DFT results

Within DFT (LDA), layered hexagonal phase of ZnO with a beryllium cation fraction of 50%, constrained to stay flat (σ = 0, single SQS configuration, Zn<sub>24</sub>Be<sub>24</sub>O<sub>48</sub>) (remark: not checked against measurements) is found to have a ΔE relative to wurtzite of 239.7 meV per formula unit.
the reaction IrCp(CO)2* → Ir(CO)2* + (Cp)* on Ir(111) was studied in optB88-vdW//rev-vdW-DF2 (remark: this method puts whole depositions too far uphill), where its surface reaction energy ΔE, each adsorbate in its own cell equals -0.23 eV.
Within DFT (PBEsol), 3-atom Ti cluster supported on α-cristobalite SiO<sub>2</sub>(101) with a single-silanol density of 4.9 nm⁻² (best structure from the search, no reaction with the substrate) (remark: the same calculation in r2SCAN+rVV10 missed its lab check; may include a change of the surface itself; an atom lies within the surface; rests on an intact structure that is metastable against reacting with the surface; the flat form isn't level) is found to have a dissociation energy for loss of one atom as an isolated adatom of 1.67 eV.
Within ωB97M-V//ωB97X-D3(BJ), the gas-phase dissociation AlCpH2⁻ (rearranged) → AlH2⁻ + Cp (remark: not checked against measurements; the ion is at best metastable) is found to have a D(0 K) of 2.39 eV.
Within ωB97M-V/SMD//B3LYP-D4, the second transition state in the aqueous oxidation of the Si-Si bond of Si(OH)3-SiH3 (a cluster model of silicon) by H2O2 with F⁻ (3 further explicit waters, etchant at 1 mol/L, its parts already together, multistep oxidation; at this point: Si-O forms, Si-Si breaks, O-O breaks and H transfer) is found to have a Wiberg index of the scissile Si–Si bond to the leaving group of 0.64, a q<sub>IAO</sub>(central Si) of 1.62 e and an intrinsic atomic orbital (IAO) charge of the departing silicon of 0.29 e.
the gas-phase dissociation BMe2(SiCl3) → BMe2 + SiCl3 was studied in B2GP-PLYP-D3(BJ)//ωB97X-D3(BJ) (remark: not checked against measurements), where its bond dissociation energy at 0 K equals 3.78 eV.
Within DFT (PBEsol), substitutional Sc on Al sites at the Al<sub>3</sub>Sc(111)/TiN(111) interface (Ti-terminated TiN) (single antisite per 0.87 nm², domain-matched 1:4 in surface cells, rotated 0°, residual strain of -3.4% and -3.4% in the TiN) (remark: not checked against measurements; an idealized interface, with no sites tried inside the TiN) is found to have a segregation energy at the most stable site, relative to a substitutional site in bulk Al<sub>3</sub>Sc (negative = favorable segregation) of -0.08 eV.
Within r²SCAN+rVV10, zinc- and zirconium-codoped wurtzite AlN, with 12.5% and 12.5% of cation sites occupied, respectively (σ = 0, Al<sub>36</sub>Zn<sub>6</sub>Zr<sub>6</sub>N<sub>48</sub> SQS (one configuration), lowest path found for P reversal of 48 f.u., no constraint on the path) (remark: not checked against measurements) is found to have a barrier height for polarization switching of 72.8 meV per formula unit.
the gas-phase dissociative ionization e⁻ + Zr(MeCp)2Me → Zr(MeCp)Me + MeCp⁺ + 2 e⁻ was studied in r²SCAN-D4//ωB97X-D3(BJ) (remark: not checked against measurements; a ground state's spin is unsure), where its thermodynamic threshold (T = 0 K) equals 12.25 eV.
Within a collision-limit estimate on r²SCAN-D4//PBE0-D3(BJ) with Lindemann falloff, the gas-phase reaction cyclo[C(CH3)(SiCl3)CHCHCHCH] → MeCp + SiCl3 (remark: not checked against measurements) is found to have a log10(k<sub>max</sub> / s⁻¹) at 300 °C in 100 Pa N<sub>2</sub>, with k<sub>max</sub> an upper bound on the rate constant of -3.4.
the reaction MoH2Cp2* + H* → MoH2(Cp)* + CpH* on Si-terminated tetragonal MoSi2(112) was studied in r²SCAN+rVV10//rev-vdW-DF2 (remark: the same calculation in rev-vdW-DF2 missed its lab check; the path may rise further; only an estimate, as no saddle converged; further bonds break past the saddle), where its transition-state energy relative to the separately adsorbed reactants equals 1.91 eV.
Within RPBE//rev-vdW-DF2, the reaction Ti(CH3CH(CH3)O)3(NH3)* → Ti(CH3CH(CH3)O)2(NH3)* + CH3CH(CH3)O* on N/Ti-terminated TiN(100) is found to have an activation energy (E<sub>a</sub>) relative to the adsorbed reactant state of 1.23 eV.
Within r²SCAN on r²SCAN+rVV10 geometries, a C atom (bonded to O, and to Ru of the surface) of intact adsorbed CO on clean Ru(0001) surface (adsorbed at a surface density of 0.99 × 10¹⁴ per cm²) is found to have a ground-state q<sub>Bader</sub>(C) of 0.89 e, a Bader charge of C with the core hole (hole charge included) of 0.23 e and a core-hole-induced increase in the adsorbate's Bader electron count (overestimates CT) of 1.06.
A Zn atom (bonded to 4 O at 1.94 to 2.13 Å) in amorphous Ga-Zn oxide (Ga:Zn = 1:2) (defect-free, quenched sample 1) was studied in LAK on r²SCAN geometries (remark: such values missed their lab check; a learned potential made the glass), where its QCC C_Q for Zn-67 equals 24.9 MHz.
N_O in amorphous In-Ga-Zn-O (In:Ga:Zn = 3:2:1) (charge -1, as a nitride ion, with N bonded to Ga at 1.84 Å, Zn at 1.86 Å, In at 2.16 Å, In at 2.33 Å) was studied in DFT (r2SCAN) (remark: a learned potential made the glass), where its highest harmonic LVM wavenumber of the defect in a rigid host equals 792 cm⁻¹ and its net atomic charge of that N from Bader analysis equals -1.54 e.
A surface N atom (bonded to 2 Si, and to O of the adsorbate; 0.3 Å below the adsorbate-free surface's top heavy atom) beside intact adsorbed O2 on bare β-Si3N4(0001) (coverage 0.67 per nm²) was studied in r²SCAN on r²SCAN+rVV10 geometries (remark: the surface is metastable, as it has a lower form; at best metastable, as a reacted form is lower), where its ground-state q<sub>Bader</sub>(N) equals -1.30 e and its Bader charge of N with the core hole (hole charge included) equals -1.08 e.
the reaction Al(hfac)(CH3)* → Al(hfac)* + CH3* on Cu(111) (hfac: hexafluoroacetylacetonate) was studied in harmonic transition-state theory on r²SCAN+rVV10//rev-vdW-DF2 (remark: the same calculation in rev-vdW-DF2 missed its lab check on barriers), where its log10 k<sub>fwd</sub> (s⁻¹) at 200 °C equals 2.5, its log10 k<sub>fwd</sub> (s⁻¹) at 300 °C equals 4.2, its log10 k<sub>fwd</sub> (s⁻¹) at 400 °C equals 5.4 and its log10 k<sub>b</sub> (s⁻¹ per site, unit coverages) at 300 °C equals 9.9.
the SiCl<sub>4</sub>/Mo(110) adsorption system was studied in detailed balance with unit sticking on r²SCAN+rVV10//rev-vdW-DF2 (remark: the same calculation in rev-vdW-DF2 missed its lab check on binding energies), where its lg(k<sub>des</sub>/s⁻¹) at T = 200 °C equals 8.2, its lg(k<sub>des</sub>/s⁻¹) at T = 300 °C equals 9.5 and its lg(k<sub>des</sub>/s⁻¹) at T = 400 °C equals 10.3.
Within r²SCAN ΔSCF on r²SCAN+rVV10 geometries, a C atom (in C8H25N4Zr; bonded to 3 H and N; one of 8 alike) of reacted Zr(NMe2)4 (turned into C8H25N4Zr (with H from the slab, on Hf and O)) on am-HfO<sub>2</sub> with a surface OH concentration of 6.7 per nm² (adsorbed at a surface density of 0.84 × 10¹⁴ per cm²) (remark: not checked against measurements; one small patch, and a learned potential made the glass; other products may be lower) is found to have a C 1s core-level shift relative to C bonded to 3 H and N in gas-phase Zr(NMe2)4 of -0.42 eV, an initial-state component of the C 1s chemical shift with respect to carbon bonded to 3 H and one N in gaseous tetrakis(dimethylamino)zirconium of 0.44 eV and a final-state (screening) part of the C 1s shift (relative to C bonded to 3 H and N in gaseous Zr(NMe2)4) of -0.86 eV.
CH<sub>2</sub>CHCH adsorbed on the Si-terminated NiSi<sub>2</sub>(111) surface was studied in rev-vdW-DF2, where its net Bader charge of the adsorbate equals -1.25 e, its ΔΦ<sub>ads</sub> at an area of 1.15 nm² per adsorbate equals -0.34 eV and its ω<sub>max</sub> of the adsorbate (harmonic) equals 3005 cm⁻¹.
the H interstitial near the amorphous Al<sub>2</sub>O<sub>3</sub>/bixbyite In<sub>2</sub>O<sub>3</sub>(001) interface (amorphous Al<sub>2</sub>O<sub>3</sub> layer, 4.9 Å away from interface 2, bonded to 1 oxygen when the charge is +1 and to 2 aluminum when it is -1) was studied in hybrid DFT (HSE06) (remark: one site in one model), where its net spin magnetic moment in charge state 0 equals 1 μ_B, its IAO charge on the hydrogen atom (q = 0) equals 0.08 e and its highest Hirshfeld atomic spin density, on H, q = 0 equals 0.61 μ_B.
Within r²SCAN ΔSCF, F on O's site next to Ge on Al's site in α-Al2O3 (R-3c) (charge 0, atom: Ge with 5 O at 1.97 to 2.34 Å and 1 F at 2.33 Å, part of the defect) (remark: such values missed their lab check) is found to have a Ge 2p core-level shift with respect to Ge_Al in the +1 charge state of -2.51 eV, an initial-state contribution to the Ge 2p core-level shift relative to substitutional Ge on the Al site in charge state +1 of -2.44 eV and a final-state contribution to the Ge 2p core-level shift relative to Ge on the Al site in charge state +1 of -0.07 eV.
the reaction AlH2(CH3CH(CH3)O)* → AlH2* + CH3CH(CH3)O* on Al-terminated Al3Ti(110) was studied in rev-vdW-DF2 (remark: this method missed its lab check), where its activation energy (E<sub>a</sub>) relative to the adsorbed reactant state equals 0.45 eV and its transition-state energy referenced to the vapor-phase reactant equals -1.94 eV.
An O atom (bonded to 2 In and 1 Ga; 3.37 Å from the defect) at an O vacancy (charge 0; the missing O was bonded to 1 In and 2 Ga; nearest metals In at 1.6 Å, Ga at 1.7 Å, Ga at 2.1 Å, Ga at 3.5 Å and Ga at 3.7 Å) in amorphous phase of In-Ga-Zn-O with 1:2:1 cation stoichiometry was studied in DFT (r2SCAN) (remark: such values missed their lab check; a learned potential made the glass), where its electric quadrupole coupling constant C_Q of the O-17 nucleus equals 4.99 MHz and its asymmetry η<sub>Q</sub> of the quadrupole coupling tensor equals 0.76.